DFT results

A Zn atom (bonded to 4 O; 2.99 Å from the defect) at an O vacancy (charge 0; the missing O was bonded to 2 In and 2 Zn; nearest metals In at 1.8 Å, In at 2.2 Å, Zn at 2.4 Å, Zn at 3.0 Å and Zn at 3.4 Å) in a-In–Ga–Zn–O with cation ratio In:Ga:Zn = 1:1:4 was studied in DFT-r2SCAN (remark: such values missed their lab check; a learned potential made the glass; it may ionize in a larger cell), where its quadrupole coupling C_Q of ⁶⁷Zn equals -22.8 MHz and its field-gradient asymmetry η equals 0.67.
The etch step Cl2(g) → Cl (on a further Si and a further Si) + Cl (on a further Si), with the surface's Si-Si parted (the first reaction of Cl2 near the Si-Si back bond of (*Si)SiCl3; once the site has reacted with 2 HCl) on Si(100)(2×1)-H, one H atop each dimer atom (1.18 nm² surface cell) was studied in HSE06-D3(BJ)//r2SCAN+rVV10 (remark: not checked against measurements), where its adsorption energy before reaction (negative if bound) equals -0.28 eV and its reaction energy (from the separated reactants to the product) equals -0.67 eV.
Within ωB97M-V/SMD//B3LYP-D4, the first intermediate in the aqueous cleavage of the Si-N bond of Si(NHSiH3)2F-NHSiH3 (a cluster model of silicon nitride) by F⁻ with NH4⁺ (3 further explicit waters, etchant at 1 mol/L, its parts already together, associative path; at this point: adduct) is found to have a Si-N Wiberg bond order (bond to the leaving group) of 0.68, an intrinsic atomic orbital charge on the central Si of 1.81 e and an intrinsic atomic orbital charge on the leaving N of -1.16 e.
The reaction HfCp2Cl2 → Hf(C5H5)2Cl* + Cl* (HfCp2Cl2 = dichlorobis(cyclopentadienyl)hafnium) on clean Mo(110) (1.12 nm² supercell) was studied in optB88-vdW//r2SCAN+rVV10 (remark: not checked against measurements), where its reaction energy (from the separated reactants to the adsorbed products) equals -2.14 eV.
ZrO2 with the monoclinic P21/c structure, Mg acceptors on 3.12% of the cation sublattice, O-site vacancies (1.56%) providing charge compensation (coherent with the (001) plane of the polar phase at -2% biaxial strain, in its own most stable orientation, one SQS supercell (Zr31MgO63)) was studied in DFT-r2SCAN (remark: not checked against measurements), where its mean static permittivity (at fixed strain) equals 18.7, its static permittivity normal to the film (at fixed strain, with its long axis along the film's normal and its twofold axis in the film's plane) equals 16.1, its mean optical permittivity equals 4.80, its lowest principal static permittivity (at fixed strain) equals 15.9, its middle principal static permittivity (at fixed strain) equals 19.8 and its highest principal static permittivity (at fixed strain) equals 20.3.
Within r2SCAN+rVV10, Li/Zr co-substituted wurtzite GaN with cation-site fractions of 2.08% Li and 4.17% Zr (unstressed, one Ga45Zr2LiN48 SQS, +P to −P along the lowest unconstrained path located, 48 f.u. switched) is found to have a volume per cation site (at the transition state) of 23.49 Å³, a c/a ratio (at the transition state) of 1.639 and a calculated band gap (at the transition state) of 1.93 eV.
the gas-phase reaction Ti(OMe)4 + H2 → TiH(OMe)3 + MeOH was studied in PBE0-D3(BJ), where its magnitude of the transition state's imaginary frequency equals 1070 cm-1, its H-H distance in the transition state (breaking bond) equals 1.014 Å, its Ti-O distance in the transition state (breaking bond) equals 2.047 Å, its O-H distance in the transition state (forming bond) equals 1.226 Å and its Ti-H distance in the transition state (forming bond) equals 1.933 Å.
Within HSE06-D3(BJ)//r2SCAN+rVV10 with a ωB97M-V cluster correction, the etch step (*NH)(*O)2SiF + HF(g) + NH3(g) → (*NH)(*O)SiF2 + *OH + NH3(g) (HF breaking the Si-O back bond, with NH3 as the proton's relay; NH in place of one of the site's O neighbours) on SiO2(101) surface in the α-cristobalite phase with a silanol number of 4.9 OH/nm² (single silanols) (1.63 nm² surface cell) (remark: r2SCAN+rVV10 missed its lab check on barriers; a barrierless path may exist; the saddle may be that of another motion) is found to have a transition-state energy (relative to the separated reactants) of -0.26 eV and a reverse barrier (from an intermediate) of 0.16 eV.
Within r2SCAN+rVV10, the reaction H(g) + H* → H2(g) (abstraction by a radical) at a surface Si atom on H-passivated Si0.5Ge0.5(001)-(2×1) strained to the Si lattice constant (−2.0%) (2.36 nm² surface cell) (remark: this method missed its lab check on barriers; no saddle was found; one random arrangement of the alloy) is found to have an activation barrier (from the start of the path) of 0.00 eV.
anatase TiO2 with 1 Sc for Ti and 1 Ta for Ti in 8 formula units (lowest arrangement found, stress-free, space group P-42m, the ideal anatase cell's axes a ≤ b, single domain at 0 K and fixed strain) was studied in DFT (LDA) (remark: the same calculation in r2SCAN+rVV10 missed its lab check), where its permittivity between fields of ±1 MV/cm (along b) equals 62.6, its polarization induced by 1 MV/cm (along b) equals 5.45 μC/cm² and its energy density stored at 1 MV/cm (along b) equals 2.66 J/cm³.
Within PBEsol (partly with r2SCAN force constants) + T-matrix, a K-on-Si substitution in β-silicon carbide (charge state +1, 2 unpaired electrons) (remark: not checked against measurements; the defect's scattering is probably a little low; a weak resonance can come from the cell's size; leaves out scattering by the defect's spin or reorientation) is found to have a resonant phonon-scattering frequency of 3.1 THz.
Within PBEsol on r2SCAN+rVV10 geometries, a perovskite SrHfO3 supercell of 8 formula units with 2 Sr replaced by Y and another 1 Sr removed (Pm-symmetry configuration, lowest in energy of those found, stress σ = 0, pseudocubic directions with c ≥ b ≥ a) (remark: this method missed its lab check) is found to have an optical permittivity along a of 4.39, an optical permittivity along b of 4.42 and an optical permittivity along c of 4.50.
Within r2SCAN+rVV10, initially bare amorphous InGaZnO4, after replacing 3.4 O per nm² by 2 F each (1.16 nm² cell) (remark: a rebuilt layer, which a real surface needn't reach; one patch of a glass that a learned potential made) is found to have a shift of the vacuum level from the unmodified surface (against the potential deep in the slab) of 0.83 eV.
Within ωB97M-V//ωB97X-D3(BJ), the appearance of Cl⁺ from gaseous SeCl4 under electron impact (co-products: SeCl3 + 2 e⁻) (remark: not checked against measurements) is found to have a thermochemical threshold energy at 0 K of 14.83 eV.
Ru segregated to the coincidence interface between Mo(110) and TiN(001) (A = 0.84 nm² per solute, coincidence lattice of 12:10 surface meshes, azimuthal rotation 26.2°, TiN strained by -1.9% and -4.1%) was studied in DFT-PBEsol (remark: the same calculation in r2SCAN missed its lab check; an idealized interface, with no sites tried inside the TiN; the fracture surfaces are metastable), where its Rice-Wang change in the work of separation per solute atom (negative if embrittling) (solute on the TiN fracture surface) equals 3.70 eV.
Within PBEsol on HSE06 geometries, the complex formed by a H interstitial and a H interstitial in α-alumina (space group R-3c) (charge +1, spin 1/2, about C1 symmetry, nucleus: Al with 6 O at 1.90 to 1.93 Å and 1 H at 1.98 Å, 1.98 Å from the atom with the most spin) (remark: this charge is never the stable one; the isotropic part lacks core polarization) is found to have an isotropic ²⁷Al hyperfine coupling a of -13.4 MHz and an axial ²⁷Al hyperfine coupling b (A∥ = a + 2b) of 1.38 MHz.
the transition structure for the gas-phase conversion of MoCl5 and Si(NH2)(OSiH3)3 into Mo(NH2)Cl4 and SiCl(OSiH3)3 (doublet path; second reactant: a molecular model of an amino group on oxide; surface modeled: silicon oxynitride) was studied in ωB97X-D3(BJ), where its Si-Cl distance (forming bond) equals 2.12 Å and its Si-Cl Mayer bond order (forming bond) equals 0.85.
the gas-phase dissociative electron attachment e⁻ + SnEt2Cl2 → SnEt2Cl⁻ + Cl was studied in PBE0-D3(BJ)//ωB97X-D3(BJ) (remark: not checked against measurements), where its thermochemical threshold energy at 0 K equals 1.84 eV.
Within ωB97X-D3(BJ), gaseous TaF(OH)⁺ (triplet, cation of: fluoro(hydroxo)tantalum) is found to have a harmonic wavenumber (mode 1 of 6 in ascending order) of 134 cm-1, a harmonic wavenumber (mode 2 of 6 in ascending order) of 480 cm-1, a harmonic wavenumber (mode 3 of 6 in ascending order) of 522 cm-1, a harmonic wavenumber (mode 4 of 6 in ascending order) of 744 cm-1, a harmonic wavenumber (mode 5 of 6 in ascending order) of 851 cm-1 and a harmonic wavenumber (mode 6 of 6 in ascending order) of 3852 cm-1.
Within vdW-DF2, WF6 adsorbed on TiN(111), with a full layer of O in the places of the next N (coverage 1.08 per nm², intact) (remark: not checked against measurements; an idealized termination) is found to have an adsorption energy (negative if bound) of -0.29 eV.
Within ωB97M-V/SMD//B3LYP-D4 with no outer waters, aqueous [SnF(OH)2]⁻ (trigonal pyramidal, singlet) is found to have an intrinsic atomic orbital charge on Sn of 1.05 e, an intrinsic atomic orbital charge on the F ligand of -0.74 e, a mean intrinsic atomic orbital charge per hydroxide ligand of -0.65 e and an intrinsic atomic orbital charge on the most positive H of 0.371 e.
Within r2SCAN+rVV10//rev-vdW-DF2, NH* + * → H* + N* on Si-terminated NiSi2(111), with * a surface site (remark: not checked against measurements) is found to have a reaction energy (each species adsorbed separately) of 0.76 eV.
the gas-phase dissociative electron attachment e⁻ + Cu(allyl) → Cu⁻ + allyl was studied in B2GP-PLYP-D3(BJ)//ωB97X-D3(BJ) (remark: not checked against measurements), where its thermochemical threshold energy at 0 K equals 0.78 eV.
Within r2SCAN+rVV10, a free-standing (111) film of 2 cation layers cut from polar orthorhombic (Pca21) Hf0.5Zr0.5O2 (polar axis c, Hf and Zr in alternate planes, in-plane lattice relaxed, with areas as cut, bare, faces named by its polarization as cut) (remark: not checked against measurements; the film left that phase as it relaxed, and what it became depends on the search) is found to have a mean bond length in cation layer 1 (counted from the polarization's positive face) of 2.144 Å and a mean bond length in cation layer 2 (counted from the polarization's positive face) of 2.131 Å.
Within r2SCAN+rVV10//rev-vdW-DF2, NH3 adsorbed on the Rh(111) surface with 1.9 preadsorbed acetylacetonate ligands per nm² (1.57 nm² cell, acac: acetylacetonate) (remark: the same calculation in rev-vdW-DF2 missed its lab check on clean surfaces; the slab's lower magnetic state isn't used) is found to have an adsorption energy (negative if bound) of -1.40 eV.
tetragonal Rh2BaB2 (space group I4/mmm) (r2SCAN lattice parameters and atomic positions) was studied in r2SCAN + Boltzmann transport with a constant mean free path (remark: this method missed its lab check; the mean Hall coefficient's sign depends on the scattering that is assumed; the bands' parts of the mean Hall coefficient nearly cancel, so unequal scattering could change even its sign), where its ordinary weak-field Hall coefficient at 295 K (negative if electron-like) (field along a) equals -6.40 ×10⁻¹⁰ m³/C, its ordinary weak-field Hall coefficient at 295 K (negative if electron-like) (field along c) equals 18.7 ×10⁻¹⁰ m³/C and its ordinary weak-field Hall coefficient at 295 K (negative if electron-like) (averaged over directions) equals 1.96 ×10⁻¹⁰ m³/C.
Within HSE06 (partly with r2SCAN force constants) + T-matrix and Boltzmann transport, a vacancy on O's site in rutile SnO2 (space group P42/mnm) (charge +2, no free-carrier scattering, 1e20 defects/cm³, averaged over directions) (remark: the same calculation in r2SCAN missed its lab check on dopants that give free carriers; the defect's scattering is probably a little low; a lower structure may have been missed; this charge state may not be the stable one) is found to have a lattice thermal conductivity at 200 K of 50.6 W/(m K), a lattice thermal conductivity at 400 K of 26.4 W/(m K) and a lattice thermal conductivity at 600 K of 17.9 W/(m K).
MoO2I2* → MoOI2* + O* on the Si-terminated Mo3Si(110) surface was studied in optB88-vdW//rev-vdW-DF2 (remark: this method puts whole depositions too far uphill), where its reaction energy (each species adsorbed separately) equals 0.05 eV.
Within r2SCAN-D4//ωB97X-D3(BJ), the gas-phase ion-pair formation e⁻ + ZrCl2(OtBu) → ZrCl2⁻ + OtBu⁺ (rearranged) + e⁻ (remark: not checked against measurements) is found to have a thermochemical threshold energy at 0 K of 9.85 eV.
gas-phase fragmentation of the ZrH2F2⁻ anion to F⁻ and neutral ZrH2F was studied in ωB97M-V//ωB97X-D3(BJ) (remark: not checked against measurements), where its dissociation energy at 0 K equals 4.37 eV.
An O atom (neighbours Zn at 2.01 Å (which has 4 O), In at 2.08 Å (4 O), In at 2.19 Å (6 O), In at 2.20 Å (6 O); 4.0 Å from the defect) at an O vacancy holding one H (charge 0; as H on metal; the missing O was bonded to 1 In and 2 Zn; nearest metals Zn at 1.8 Å, Zn at 2.2 Å, Zn at 2.8 Å, In at 3.0 Å and Zn at 3.3 Å) in amorphous In-Ga-Zn oxide (In:Ga:Zn = 1:1:2) was studied in HSE06 on r2SCAN geometries (remark: a learned potential made the glass; it may ionize in a larger cell; this form is never the stable one in HSE06), where its net s spin on the atom (in its PAW sphere) equals 0.010 electrons and its net p spin on the atom (in its PAW sphere) equals 0.053 electrons.
Within ωB97X-D3(BJ), gaseous As(NCO)3⁺ (doublet, cation of: tris(isocyanato)arsine) is found to have a zero-point energy of 1.130 eV.